Computed values

Compound, Space group, Case, Theory, Remark, Result
the gas-phase reaction GeCl3(OMe) → GeCl2(OMe) + Cl, -, -, a collision-limit estimate on ωB97M-V//PBE0-D3(BJ), not checked against measurements, upper bound on log10(k∞/s⁻¹) at 200 °C -24.1; upper bound on log10(k∞/s⁻¹) at 300 °C -16.8; upper bound on log10(k∞/s⁻¹) at 400 °C -11.8
"Si–Ge hydrolysis (cluster: SiH2(OH)-Ge(GeH3)3, model for: SiGe, reagent and solvent: water)", -, "3 further explicit waters, in pure water, direct path with no adduct", ωB97M-V/C-PCM//B3LYP-D4, this method missed its lab check, "ΔGRC relative to isolated reactants (T = 25 °C) 27.3 kJ mol⁻¹; ΔG(separated reactants → TS1) at 25 °C for Si–Ge cleavage with Si–O formation and H transfer 60.9 kJ mol⁻¹; ΔG(separated reactants → intermediate) at 25 °C, with the bond cleaved and a new substituent on the central atom 48.0 kJ mol⁻¹; G(TS2) − G(separated reactants) for H transfer at 25 °C 49.8 kJ mol⁻¹; relative Gibbs energy of the post-reaction complex (25 °C, separated reactants as zero) -49.1 kJ mol⁻¹"
rutile tin dioxide, -, "Fe_Sn, charge +1, 3 unpaired electrons, no free-carrier scattering, 1e20 defects/cm³, averaged over directions", PBEsol (partly with r²SCAN force constants) + T-matrix and Boltzmann transport, the same calculation in r2SCAN missed its lab check on dopants that give free carriers; the defect's scattering is probably a little low; leaves out scattering by the defect's spin or reorientation; the change in the bonds probably reaches beyond the atoms calculated; sensitive to a small gap between the defect's levels, suppression of the phonon thermal conductivity at room temperature 20 %; defect-induced thermal resistivity at room temperature 6.6 m K/kW
amorphous In-Ga-Zn oxide (In:Ga:Zn = 1:2:1), -, "Zn atom (bonded to 5 O; to 4 O without the defect; 3.27 Å from the defect) at an O vacancy (charge +2; the missing O was bonded to 2 Ga and 1 Zn; nearest metals Zn at 2.2 Å, Ga at 2.3 Å, Ga at 2.6 Å, Zn at 3.3 Å and Zn at 3.5 Å)", LAK on r²SCAN geometries, such values missed their lab check; a learned potential made the glass, ⁶⁷Zn quadrupolar coupling constant C_Q 18.2 MHz
CHCH2CHC* dissociation to CCH2CHC* + H* at the (211) surface of rhodium, -, -, r²SCAN+rVV10//rev-vdW-DF2, the same calculation in rev-vdW-DF2 missed its lab check; the slab's lower magnetic state isn't used, activation energy (Ea) relative to the adsorbed reactant state 0.44 eV
SiO2 on Si(001) (model 2), -, Si atom (bonded to 4 Si at 2.32 to 2.39 Å; 2.5 Å from the defect's centre; 1.4 Å into the Si from the interface) at an O vacancy with added H (charge 0; spin moment 1 μB; 1.1 Å into the Si from the interface) in a stack, HSE06 ΔSCF, atoms' shifts narrowly missed their lab check; one small model of the interface; the mean of any spin-split line; the passivant doesn't stay bonded at the defect; the frozen core made Si's shifts 12% too large in test molecules, Si 2p BE shift vs. the same atom without the defect -0.83 eV
freestanding polar orthorhombic (Pmn2_1) HfO2 (010) slab with 5 cation layers, -, "indexed on a 3.4 × 5.1 × 3.8 Å cell, bare", r²SCAN+rVV10, not checked against measurements, "average net cation charge from Bader analysis in cation layer 1, counted from the termination with the higher vacuum level 2.60 e; average net cation charge from Bader analysis in cation layer 2, counted from the termination with the higher vacuum level 2.65 e; average net cation charge from Bader analysis in cation layer 3, counted from the termination with the higher vacuum level 2.65 e; average net cation charge from Bader analysis in cation layer 4, counted from the termination with the higher vacuum level 2.64 e; average net cation charge from Bader analysis in cation layer 5, counted from the termination with the higher vacuum level 2.55 e"
amorphous InGaZnO4 cooled from the melt at 3 K/ps, -, "Zn atom (bonded to 4 O at 1.91 to 1.98 Å), defect-free, quenched sample 3", HSE06 on r²SCAN geometries, such values missed their lab check; a learned potential made the glass, ⁶⁷Zn quadrupolar coupling constant C_Q -17.9 MHz
(0001)-oriented crystalline SiO2 (α-quartz) with 9.7 geminal surface hydroxyls per nm², -, "In atom (bonded to 3 C, and to O of the surface) of intact adsorbed InMe3, coverage 0.70 per nm²", PBEsol ΔSCF on r²SCAN+rVV10 geometries, "its lab check passed, but had no case like this; its calibration, in a metal, may not carry over", In 3d5/2 XPS binding energy referred to the vacuum level of the surface before adsorption and calibrated to a single measured peak 449.44 eV
"hydroxylated monoclinic ZrO2(-111), with 4.5 bridging OH per nm²", -, "reaction Mo(NMe2)4 → Mo(NMe2)3* + NMe2* (with further changes of bonds; Mo(NMe2)4 = tetrakis(dimethylamido)molybdenum), 1.33 nm² cell, gas at 10 Pa", transition-state theory on optB88-vdW//r²SCAN+rVV10, r2SCAN+rVV10 missed its lab check on sticking probabilities; a lower path may exist; includes a rearrangement of the surface; its electronic state is in doubt; with estimated vibrations, log10 of the forward rate constant from the adsorbed state (s⁻¹) at 250 °C 2.0
isolated system of one neutral strontium atom and one neutral hafnium atom, -, "lowest electronic state found, spin-unrestricted", scalar-relativistic r²SCAN, -, number of excess majority-spin electrons at a distance of 2.4 Å 4; number of excess majority-spin electrons at a distance of 2.6 Å 4; number of excess majority-spin electrons at a distance of 2.8 Å 4
α-tantalum, -, "vacancy-mediated Mn diffusion on the Ta sublattice, path: the lowest for long-range travel", RPBE, the same calculation in PBEsol missed its lab check, "ΔP_min, lowest principal value of the transition-state elastic dipole tensor less the orientational average of the ground-state one (P > 0 for expansion) 5.4 eV; intermediate principal component of the activation elastic dipole, saddle point minus orientation-averaged ground state (positive if it expands the crystal) 5.4 eV; largest eigenvalue of ΔPij = Pij(saddle) − ⟨Pij(ground state)⟩ averaged over orientations (positive for lattice expansion) 5.7 eV"
gas-phase reaction Rh(thd)(C2H4)2 + H2 → RhH(C2H4)2 + Hthd, -, "thd: 2,2,6,6-tetramethyl-3,5-heptanedionato", transition-state theory on ωB97M-V//PBE0-D3(BJ), not checked against measurements; the saddle lies below the separated products; oxidative addition wasn't searched, log10 of the effective first-order rate constant in s⁻¹ for 100 Pa of coreactant at 200 °C -8.7; log10 of the effective first-order rate constant in s⁻¹ for 100 Pa of coreactant at 300 °C -6.4; log10 of the effective first-order rate constant in s⁻¹ for 100 Pa of coreactant at 400 °C -4.7
IrSi (iridium monosilicide), Pnma, "Si randomly substituted for Ir, 6.0 per 100 lattice sites, or 12% of the Ir sites, atoms at rest, averaged over directions", r²SCAN + Kubo-Greenwood on PBEsol geometries, "not checked against measurements; part may come from the host's own distortion; a cell changed shape, which a film might not allow", residual (zero-temperature) resistivity 265 μΩ cm; specific residual resistivity of the defects ρ0/c 44 μΩ cm per % of sites
rutile TiO2 with 1 Ge for Ti in 8 formula units, -, "(001) film at 0% biaxial strain, space group C2/m, the ideal rutile cell's axes a ≤ b", PBEsol on r²SCAN+rVV10 geometries, this method missed its lab check, optical relative permittivity parallel to a 6.88; b-axis optical permittivity 6.88; cc component of the high-frequency dielectric tensor ε∞ 8.20
InPd2, Pnma, "r2SCAN structure, axes b < a < c", PBEsol + Boltzmann transport with a constant mean free path, the same calculation in r2SCAN missed its lab check; the mean Hall coefficient's sign depends on the scattering that is assumed; so anisotropic that a polycrystal's value can lie far from the mean, initial slope dρ_H/dB of the ordinary Hall resistivity for B ∥ a at 295 K (negative if electron-like) 0.731 ×10⁻¹⁰ m³/C; weak-field ordinary Hall coefficient at 295 K with the magnetic field along the b axis -2.93 ×10⁻¹⁰ m³/C; low-field ordinary Hall coefficient RH at 295 K for B ∥ c 1.53 ×10⁻¹⁰ m³/C; orientationally averaged weak-field ordinary Hall coefficient at 295 K -0.223 ×10⁻¹⁰ m³/C
gas-phase dissociative electron attachment e⁻ + MoCl3(PMe3)2 → MoCl3(PMe3)⁻ + PMe3, -, -, PBE0-D3(BJ)//ωB97X-D3(BJ), not checked against measurements, thermodynamic threshold (T = 0 K) -0.51 eV
a free-standing (101) film of 6 cation layers cut from rutile (P42/mnm) TiO2, -, "2×1 cell, with 1 NH3 taken up on each face per 50 Å² cell", r²SCAN+rVV10, not checked against measurements, "cation-plane spacing d(1–2), numbered from the outermost plane, mean of top and bottom 2.362 Å; cation-plane spacing d(2–3), numbered from the outermost plane, mean of top and bottom 2.561 Å; cation-plane spacing d(3–4), numbered from the outermost plane, mean of top and bottom 2.426 Å"
a Si dangling bond (backed by two C and one N) near the interface of nitrided SiO2 on 4H-SiC(11-20), -, "0.6 Å into the 4H-SiC from interface 1, total charge 0, reaction: Si• + HCl → Si-Cl + H", HSE06, one path at one site in one model; the start is hardly a minimum; the reactants have a lower arrangement; not checked against measurements, forward barrier height 0.01 eV
IrYGe, Pnma, "r2SCAN structure, axes b < a < c", LAK + Boltzmann transport with a constant mean free path, not checked against measurements, "orbital magnetoresistance with the field perpendicular to the current (three-axis average, field × mean free path = 100 T nm) 0.57 %; orbital magnetoresistance with the field perpendicular to the current (three-axis average, field × mean free path = 1000 T nm) 27 %; ordinary (orbital) longitudinal magnetoresistance averaged over three axes at a field–mean-free-path product of 100 T nm 0.30 %; ordinary (orbital) longitudinal magnetoresistance averaged over three axes at a field–mean-free-path product of 1000 T nm 11 %"
ordered Hf0.5Zr0.5O2, Pc, "F_O, an ordered alloy, in its lowest form at each charge", HSE06, the supercell may bias an open shell's anisotropy; its two charges lie on unlike sites or axes; a charge isn't stable at this strain; not checked against measurements, ε(+1/0) − E_VBM at -2% biaxial (001) strain 5.288 eV
clean Ru(0001), -, "reaction Ru(cymene)(chd) → C16H21Ru* + H* (by C-H scission; Ru(cymene)(chd) = (1,3-cyclohexadiene)(p-cymene)ruthenium) at a full inhibitor layer of butanethiol (bound by BuSH → C4H9S* + ½ H2; 5.7 per nm²), less one molecule per cell,, 1.57 nm² cell", optB88-vdW//r²SCAN+rVV10, not checked against measurements, adsorbed-product state energy with respect to the isolated reactants -0.12 eV
reaction 3/2 RuSi(s) + Ru(chd)(CO)3(g) → 3/2 SiO2(s) + 5/2 Ru(s) + 7 C(s) + 2 CH4(g), -, "chd: 1,3-cyclohexadiene", r²SCAN+rVV10//rev-vdW-DF2, "this method missed its lab check, putting depositions too far uphill", electronic energy of reaction -9.77 eV; Gibbs free energy of reaction at 200 °C and 1 bar partial pressure of each gas -9.67 eV; Gibbs free energy of reaction at 300 °C and 1 bar partial pressure of each gas -9.65 eV; Gibbs free energy of reaction at 400 °C and 1 bar partial pressure of each gas -9.61 eV
interstitial O at the coincidence interface of B20 CoSi(001) with two sheets of graphene, -, "most stable site, one solute atom per 0.77 nm², matched at 4:15 surface cells, rotated by 15°, graphene strained by 0.8% and -3%", r²SCAN+rVV10, "an idealized interface, with no sites tried inside the graphene; may not be fully relaxed; the host has moments that may be an artifact; the interface was relaxed in a higher electronic state", d_min(O-Si) at the O solute 1.73 Å; d_min(O-Co) at the O solute 1.93 Å; Bader charge of the O solute -1.58 e; V_Vor(O solute) 12.4 Å3
amorphous Ga-Zn oxide (Ga:Zn = 1:2), -, "Zn atom (neighbours O at 1.86, 1.96 and 2.13 Å; nearest metal Zn at 2.51 Å; 2.03 Å from the defect) with the most spin in its sphere at an O vacancy (charge +1; the missing O was bonded to 1 Ga and 3 Zn; nearest metals Zn at 2.0 Å, Zn at 2.1 Å, Zn at 2.3 Å, Zn at 3.0 Å and Ga at 3.0 Å)", HSE06 on r²SCAN geometries, not checked against measurements; a learned potential made the glass; the isotropic part lacks core polarization; this form is never the stable one in HSE06, isotropic HFCC of ⁶⁷Zn 292 MHz; ⁶⁷Zn HFC tensor principal value of least magnitude 279 MHz; principal ⁶⁷Zn hyperfine coupling constant of intermediate magnitude 282 MHz; ⁶⁷Zn hyperfine principal value (largest in magnitude) 315 MHz
reaction Al(acac)Cl* → Al(acac)* + Cl* on Al-terminated θ-CuAl2(001), -, acac: acetylacetonate, rev-vdW-DF2, -, "TS Al···Cl distance (bond cleavage) 2.98 Å; magnitude of the imaginary vibrational wavenumber at the saddle point, slab kept rigid 61 1/cm; net Bader charge on the adsorbate in the activated complex -2.27 e; ZPE correction to Ea,fwd -0.04 eV"
wurtzite aluminum nitride, P63mc, "H_i–H_i complex, in its lowest form at each charge", DD-r²SCAN, the pair may not be bound; not checked against measurements, "relaxation volume in charge state -2 with the Fermi level at the valence band maximum 8.2 Å3; ΔV_rel (q = -2, EF = EC) -5.8 Å3; formation energy shift per percent of tensile biaxial (001) strain, q = -2, at EF = EV -290 meV/%; ∂E_form/∂ε for [100] uniaxial loading with free lateral relaxation, tensile strain positive, charge -2, Fermi energy at the VBM -103 meV/%"
reaction Co(tmeda)(C2H5)Cl* → Co(tmeda)Cl* + C2H5* on Al/Co-terminated CoAl(110), -, tmeda: tetramethylethylenediamine, harmonic transition-state theory on optB88-vdW//rev-vdW-DF2, "the same calculation in rev-vdW-DF2 missed its lab check on barriers; the program warned about an electronic state; a lower path, on which other bonds change too, may exist; no saddle, as the path falls straight to the products", "200 °C forward rate constant, log10(k/s⁻¹) 10.5; 300 °C forward rate constant, log10(k/s⁻¹) 11.0; 400 °C forward rate constant, log10(k/s⁻¹) 11.4"
amorphous Ga-Zn oxide (Ga:Zn = 5:1), -, "O atom (neighbours Ga at 1.89 Å (which has 4 O), Ga at 1.89 Å (4 O), Ga at 1.90 Å (4 O); 2.45 Å from the defect) at an O vacancy (charge +1; the missing O was bonded to 3 Ga; nearest metals Ga at 1.8 Å, Ga at 2.0 Å, Ga at 2.3 Å, Ga at 3.2 Å and Ga at 3.7 Å)", r2SCAN, a learned potential made the glass; this form is never the stable one in HSE06, integrated s spin density within the atom's PAW sphere 0.009 electrons; α minus β p-electron population in the atom's PAW sphere 0.047 electrons
polar orthorhombic (Pca21) ZrO2 with Mn on 6.25% of the cation sites and compensating vacancies on 3.12% of the O sites, -, "stress-free, one quasi-random Zr30Mn2O62 cell", r²SCAN+rVV10, -, Mn effective coordination number 5.5; mean bond distance of Mn to its bonded neighbours 2.165 Å; Zr effective coordination number 6.6; mean bond distance of Zr to its bonded neighbours 2.139 Å; O effective coordination number 3.4; mean bond distance of O to its bonded neighbours 2.139 Å
gas-phase dissociative ionization e⁻ + InMeEt → InEt + CH3⁺ + 2 e⁻, -, -, r²SCAN-D4//ωB97X-D3(BJ), not checked against measurements, thermodynamic threshold (T = 0 K) 11.29 eV
polar orthorhombic (Pca21) Hf0.5Zr0.5O2 with La on 6.25% of the cation sites and compensating vacancies on 1.56% of the O sites, -, "(111) film at 0% biaxial strain, one quasi-random Hf15Zr15La2O63 cell", LDA, not checked against measurements, theoretical band gap Eg (counting any defect levels) 3.45 eV